DFT results

We ran r²SCAN + a Boltzmann size-effect model on L21 MgNi$_{2}$Sn ((001) single crystal, transport along [110], fully diffuse surface scattering (p = 0)) (remark: not checked against measurements; its bulk resistivity comes from a calculation that missed its lab check) and found that its thin-film resistivity at 295 K and 5 nm thickness is 19.6 μΩ·cm, its thin-film resistivity at 295 K and 10 nm thickness is 14.6 μΩ·cm and its thin-film resistivity at 295 K and 20 nm thickness is 11.6 μΩ·cm. When B2 MgAg (Pm-3m) (averaged over orientations, single crystal with fully diffuse surfaces) is calculated with r²SCAN + a Boltzmann size-effect model (remark: not checked against measurements; its bulk resistivity comes from a calculation that missed its lab check), the thin-film resistivity at 295 K and 5 nm thickness is 11.9 μΩ·cm, the thin-film resistivity at 295 K and 10 nm thickness is 8.06 μΩ·cm, the thin-film resistivity at 295 K and 20 nm thickness is 5.92 μΩ·cm and the thin-film resistivity at 295 K and 50 nm thickness is 4.53 μΩ·cm. We ran r²SCAN + a Boltzmann size-effect model on RhSi (Pnma) (averaged over orientations, single crystal with fully diffuse surfaces) (remark: not checked against measurements; its bulk resistivity comes from a calculation that missed its lab check) and found that its thin-film resistivity at 295 K and 5 nm thickness is 178 μΩ·cm, its thin-film resistivity at 295 K and 10 nm thickness is 145 μΩ·cm, its thin-film resistivity at 295 K and 20 nm thickness is 128 μΩ·cm and its thin-film resistivity at 295 K and 50 nm thickness is 118 μΩ·cm. When AlAu (#11) ((110) single crystal, in-plane transport perpendicular to [001], fully diffuse surface scattering (p = 0)) is calculated with r²SCAN + a Boltzmann size-effect model (remark: not checked against measurements; its bulk resistivity comes from a calculation that missed its lab check), the thin-film resistivity at 295 K and 5 nm thickness is 40.6 μΩ·cm, the thin-film resistivity at 295 K and 10 nm thickness is 29.0 μΩ·cm and the thin-film resistivity at 295 K and 20 nm thickness is 23.0 μΩ·cm. When OsSi (Pm-3m) (averaged over orientations, single crystal with fully diffuse surfaces) is calculated with r²SCAN + a Boltzmann size-effect model (remark: not checked against measurements; its bulk resistivity comes from a calculation that missed its lab check), the thin-film resistivity at 295 K and 5 nm thickness is 19.1 μΩ·cm, the thin-film resistivity at 295 K and 10 nm thickness is 12.6 μΩ·cm, the thin-film resistivity at 295 K and 20 nm thickness is 8.83 μΩ·cm and the thin-film resistivity at 295 K and 50 nm thickness is 6.27 μΩ·cm. When BNi$_{4}$Y (#191) ((10$\bar{1}$0) single crystal, in-plane transport perpendicular to [$\bar{1}$2$\bar{1}$0], fully diffuse surface scattering (p = 0)) is calculated with r²SCAN + a Boltzmann size-effect model (remark: not checked against measurements; its bulk resistivity comes from a calculation that missed its lab check), the thin-film resistivity at 295 K and 5 nm thickness is 13.9 μΩ·cm, the thin-film resistivity at 295 K and 10 nm thickness is 11.8 μΩ·cm and the thin-film resistivity at 295 K and 20 nm thickness is 10.8 μΩ·cm. When filled Re3B-type NPV$_{3}$ ((101) single crystal, transport along [10$\bar{1}$], fully diffuse surface scattering (p = 0)) is calculated with r²SCAN + a Boltzmann size-effect model (remark: not checked against measurements; its bulk resistivity comes from a calculation that missed its lab check; the mean free path is too short for Boltzmann transport to be reliable), the thin-film resistivity at 295 K and 5 nm thickness is 62.2 μΩ·cm, the thin-film resistivity at 295 K and 10 nm thickness is 57.1 μΩ·cm and the thin-film resistivity at 295 K and 20 nm thickness is 54.7 μΩ·cm. We ran PBEsol + a Boltzmann size-effect model on B2 nickel monoaluminide (#221) (single-crystalline, specularity parameter p = 0, average over crystal orientations) (remark: not checked against measurements; its bulk resistivity comes from a calculation that missed its lab check) and found that its thin-film resistivity at 295 K and 5 nm thickness is 12.9 μΩ·cm, its thin-film resistivity at 295 K and 10 nm thickness is 9.43 μΩ·cm, its thin-film resistivity at 295 K and 20 nm thickness is 7.48 μΩ·cm and its thin-film resistivity at 295 K and 50 nm thickness is 6.18 μΩ·cm. We ran r²SCAN + a Boltzmann size-effect model on AgInLi$_{2}$ (#216) ((110) single crystal, transport along [1$\bar{1}$0], fully diffuse surface scattering (p = 0)) (remark: not checked against measurements; its bulk resistivity comes from a calculation that missed its lab check) and found that its thin-film resistivity at 295 K and 5 nm thickness is 14.9 μΩ·cm, its thin-film resistivity at 295 K and 10 nm thickness is 11.7 μΩ·cm and its thin-film resistivity at 295 K and 20 nm thickness is 9.77 μΩ·cm. We ran r²SCAN + a Boltzmann size-effect model on LiNi$_{2}$Si (#225) (single-crystalline, specularity parameter p = 0, average over crystal orientations) (remark: not checked against measurements; its bulk resistivity comes from a calculation that missed its lab check) and found that its thin-film resistivity at 295 K and 5 nm thickness is 13.0 μΩ·cm, its thin-film resistivity at 295 K and 10 nm thickness is 9.89 μΩ·cm, its thin-film resistivity at 295 K and 20 nm thickness is 8.12 μΩ·cm and its thin-film resistivity at 295 K and 50 nm thickness is 6.99 μΩ·cm. When B$_{2}$CoW$_{2}$ (#71) ((100) single crystal, transport along [010], fully diffuse surface scattering (p = 0)) is calculated with r²SCAN + a Boltzmann size-effect model (remark: not checked against measurements; its bulk resistivity comes from a calculation that missed its lab check), the thin-film resistivity at 295 K and 5 nm thickness is 21.4 μΩ·cm, the thin-film resistivity at 295 K and 10 nm thickness is 17.3 μΩ·cm and the thin-film resistivity at 295 K and 20 nm thickness is 15.2 μΩ·cm. When Al2CuMg (Cmcm) (averaged over orientations, single crystal with fully diffuse surfaces) is calculated with r²SCAN + a Boltzmann size-effect model (remark: not checked against measurements; its bulk resistivity comes from a calculation that missed its lab check), the thin-film resistivity at 295 K and 5 nm thickness is 18.2 μΩ·cm, the thin-film resistivity at 295 K and 10 nm thickness is 12.7 μΩ·cm, the thin-film resistivity at 295 K and 20 nm thickness is 9.67 μΩ·cm and the thin-film resistivity at 295 K and 50 nm thickness is 7.70 μΩ·cm. We ran RPBE + a Boltzmann size-effect model on MnP-type palladium monosilicide (single-crystalline, specularity parameter p = 0, average over crystal orientations) (remark: not checked against measurements; its bulk resistivity comes from a calculation that missed its lab check) and found that its thin-film resistivity at 295 K and 5 nm thickness is 31.5 μΩ·cm, its thin-film resistivity at 295 K and 10 nm thickness is 24.5 μΩ·cm, its thin-film resistivity at 295 K and 20 nm thickness is 20.8 μΩ·cm and its thin-film resistivity at 295 K and 50 nm thickness is 18.6 μΩ·cm. We ran r²SCAN + a Boltzmann size-effect model on CdPd (#123) (single-crystalline, specularity parameter p = 0, average over crystal orientations) (remark: not checked against measurements; its bulk resistivity comes from a calculation that missed its lab check) and found that its thin-film resistivity at 295 K and 5 nm thickness is 14.7 μΩ·cm, its thin-film resistivity at 295 K and 10 nm thickness is 9.58 μΩ·cm, its thin-film resistivity at 295 K and 20 nm thickness is 6.71 μΩ·cm and its thin-film resistivity at 295 K and 50 nm thickness is 4.81 μΩ·cm. When Li5Ni3N3 (P-62m) ((10-10) top surface, current along [0001], single crystal with fully diffuse surfaces) is calculated with r²SCAN + a Boltzmann size-effect model (remark: not checked against measurements; its bulk resistivity comes from a calculation that missed its lab check), the thin-film resistivity at 295 K and 5 nm thickness is 1.56 μΩ·cm, the thin-film resistivity at 295 K and 10 nm thickness is 1.27 μΩ·cm and the thin-film resistivity at 295 K and 20 nm thickness is 1.11 μΩ·cm. We ran r²SCAN + a Boltzmann size-effect model on antifluorite diiridium phosphide (single-crystalline, specularity parameter p = 0, average over crystal orientations) (remark: not checked against measurements; its bulk resistivity comes from a calculation that missed its lab check; the lattice has imaginary phonons at 295 K in one or more functionals) and found that its thin-film resistivity at 295 K and 5 nm thickness is 11.9 μΩ·cm, its thin-film resistivity at 295 K and 10 nm thickness is 8.12 μΩ·cm, its thin-film resistivity at 295 K and 20 nm thickness is 6.00 μΩ·cm and its thin-film resistivity at 295 K and 50 nm thickness is 4.62 μΩ·cm.